Task: estimate the PBEsol on HSE06 geometries result for the point defect Ir_Zr in monoclinic zirconium dioxide (P21/c) (charge +2, spin 3/2, about C1 symmetry, nucleus: Zr with 7 O at 2.03 to 2.42 Å, 3.4 Å from the atom with the most spin) (remark: hardly checked against measurements for such a metal; the isotropic part is numerically unsure by about 3 MHz; the isotropic part lacks core polarization).
Answer: isotropic component of the ⁹¹Zr hyperfine tensor -4.86 MHz